Formula & Space group & Method & Remark & Volume [Å³ per atom] \\
\hline
CsKTe3 & Cmc21 & PET-OMAD-S (machine-learned potential) & - & 40 \\
Mg2B & P-3m1, trigonal & DFT-r2SCAN & - & 16 \\
Ba7SrS8 & P-6m2 & DFT-r2SCAN & - & 32 \\
MgCdZnTe3 & Imm2, orthorhombic & r²SCAN+rVV10 & - & 32 \\
HfZr2CoNi2Al3 & Amm2, orthorhombic & DFT-PBEsol & - & 15 \\
Ni3W & Pm-3m, cubic & MACE-MPA-0 (machine-learned potential) & - & 12 \\
Cs4AsP5 & Cm & vdW-DF3-opt1 & - & 35 \\
La3PAs2 & Immm, orthorhombic & DFT-r2SCAN & - & 29 \\
WCr5 & C2/m & r²SCAN+rVV10 & - & 12 \\
K2TaNbO6 & Imm2, orthorhombic & DFT-r2SCAN & - & 13 \\
BiPS & Pnma, orthorhombic & MACE-MPA-0 (machine-learned potential) & doubtful: it relaxed to a cell whose proportions differ from the given one's by over 8% & 25 \\
Pb6STeSe4 & Cm & DFT-PBEsol & - & 29 \\